First-principles data

(001) face of silicon (2×1 structure, rest of the surface covered with H), band of the wag of SiH2 bonded to Cl and Ge (one mode per cell) at the reacting site after the step SiH2Cl2(g) → SiH2Cl* + Cl* (at neighbouring atoms of two dimers in one row (bare Ge and bare Ge)), cell area 2.4 nm²; DFT-PBEsol (remark: the product may have lower forms); harmonic frequency ω: 757 1/cm
α-quartz SiO2(0001) with 9.7 geminal silanols per nm², band of the O-H stretch of hydrogen-bonded OH bonded to Si (the higher in wavenumber of 2 such; 7 modes per cell), cell area 1.4 nm²; r²SCAN+rVV10 (remark: such values missed their lab check in r2SCAN+rVV10); harmonic vibrational frequency (intensity-weighted average): 3563 1/cm; harmonic frequency of the deuterated isotopologue (D replacing H): 2596 1/cm